NaTlS (space group P3m1) by GGA-PBEsol => C13 10.55 GPa, C33 25.63 GPa, C44 5.54 GPa, Poisson's ratio (Hill) 0.301, polycrystalline longitudinal sound velocity 2.271 km/s, speed of sound (shear waves, polycrystal) 1.213 km/s
Al4As3Sb (space group R3m) by GGA-PBEsol => C13 35.16 GPa, C33 130.5 GPa, C44 31.51 GPa, Poisson's ratio (Hill) 0.269, Vickers hardness H_V from an empirical formula 5.444 GPa, polycrystalline longitudinal sound velocity 5.427 km/s
La2AlCd (space group P4/mmm) by HISS => C13 42.15 GPa, C33 73.04 GPa, C44 45.92 GPa, Poisson's ratio (Hill) 0.254, polycrystalline longitudinal sound velocity 3.880 km/s, speed of sound (shear waves, polycrystal) 2.229 km/s
Cd2Zn3S2Se3 (space group R3m) by GGA-PBEsol => C13 41.64 GPa, C33 113.7 GPa, C44 19.77 GPa, Poisson's ratio (Hill) 0.336, polycrystalline longitudinal sound velocity 4.249 km/s, speed of sound (shear waves, polycrystal) 2.113 km/s